Calculated properties

TaN (P-62m) was studied in r²SCAN, where its mean coefficient of linear thermal expansion at 100 K equals 1.6 ppm/°C, its mean coefficient of linear thermal expansion at 200 K equals 3.1 ppm/°C, its mean coefficient of linear thermal expansion at 300 K equals 4.1 ppm/°C, its mean coefficient of linear thermal expansion at 400 K equals 4.7 ppm/°C, its mean coefficient of linear thermal expansion at 500 K equals 5.0 ppm/°C and its mean coefficient of linear thermal expansion at 700 K equals 5.4 ppm/°C. When it is measured, the linear thermal expansion coefficient is 3.2 10⁻⁶/K (ε, hexagonal).
Within r²SCAN+rVV10 and r²SCAN, BeCN$_{2}$ (Cm, #8) (remark: signs depend on the cell's orientation) is found to have a piezoelectric coefficient d$_{31}$ of -1.4 pC/N, a piezoelectric coefficient d$_{32}$ of -0.6 pC/N, a piezoelectric coefficient d$_{33}$ of 0.5 pC/N and a piezoelectric coefficient d$_{35}$ of 0.4 pC/N.
Within HSE06+SOC, Cd$_{2}$SeS (I$\bar{4}$2d, #122) is found to have an undoped conductivity σ along lattice vector a divided by scattering time τ at 900 K of 0.00011 ×10¹⁸ per Ω m s and a σ$_{cc}$/τ at zero doping and T = 900 K of 0.00011 ×10¹⁸ per Ω m s.
Ba2ZnWO6 (Fm-3m) (at 300 K) was studied in r²SCAN, where its phonon frequency below which 50% of the heat is carried equals 79 cm-1 and its phonon frequency below which 90% of the heat is carried equals 347 cm-1.
Within HSE06+SOC, conduction-band electrons in K$_{2}$Cu$_{2}$GeS$_{4}$ (P2/c, #13) is found to have a Seebeck coefficient at 300 K and a carrier concentration of 1e+18 cm⁻³ of -376 μV K⁻¹, a Seebeck coefficient at 300 K and a carrier concentration of 1e+19 cm⁻³ of -189 μV K⁻¹, a Seebeck coefficient at 300 K and a carrier concentration of 1e+20 cm⁻³ of -60 μV K⁻¹ and a Seebeck coefficient at 300 K and a carrier concentration of 1e+21 cm⁻³ of -48 μV K⁻¹.
MgSb2S4 (C2/m) (at 600 K) was studied in r²SCAN+rVV10, where its phonon frequency below which 50% of the heat is carried for a grain size of 100 nm equals 49 cm-1 and its phonon frequency below which 90% of the heat is carried for a grain size of 100 nm equals 166 cm-1.
Within r²SCAN+rVV10, MgMnGa4Se8 (P-4) is found to have a specific isochoric heat capacity c$_{v}$ at T = 298 K of 0.331 kJ/(kg K).
Ni$_{9}$Ge$_{2}$S$_{2}$ (I$\bar{4}$m2, #119) was studied in r²SCAN, where its TCR at 300 K equals 0.37 % per K, its volume resistivity at 77 K equals 8.3 μΩ-cm, its 300 K resistivity of a 8 nm line along the most conductive of the three axes equals 51 μΩ-cm, its 300 K current-weighted mean free path of conduction electrons equals 3.4 nm, its Drude lifetime τ$_{D}$ at T = 300 K equals 12 fs and its κ$_{e}$ (Wiedemann–Franz, 300 K) equals 13 W/mK.
P-type carriers in Ba$_{2}$ZnSb$_{2}$ (Ibam, #72) was studied in HSE06+SOC, where its max. power factor/τ (T = 300 K) equals 6.0 ×10¹⁰ W/(m K² s), its max. power factor/τ (T = 600 K) equals 18 ×10¹⁰ W/(m K² s) and its max. power factor/τ (T = 900 K) equals 32 ×10¹⁰ W/(m K² s).
Within r²SCAN+U, UGeO4 (I41/a) is found to have a largest phonon frequency in the Brillouin zone of 793 cm-1, a highest zone-center longitudinal optical phonon frequency of 791 cm-1, an average phonon wavenumber of 363 cm-1, a θ$_{D}$ (from mean phonon frequency) of 696 K, a width of the largest phonon bandgap of 88 cm-1 and a zero-point energy of 67.5 meV/atom.
Fe$_{3}$Co$_{4}$Ge$_{2}$ (P$\bar{3}$m1, #164) was studied in r²SCAN, where its one-dimensional rms displacement of Fe atoms at 0 K equals 0.039 Å, its one-dimensional rms displacement of Co atoms at 0 K equals 0.039 Å and its one-dimensional rms displacement of Ge atoms at 0 K equals 0.037 Å.
Within HSE06, ScGa2AlO6 (C2/c) is found to have a high-frequency dielectric constant of 3.47, a refr. index of 1.86, a linear birefringence of 0.047, a below-bandgap Fresnel reflectance of 0.091 and an electronic polarisability of 11.6 Å³ per formula unit.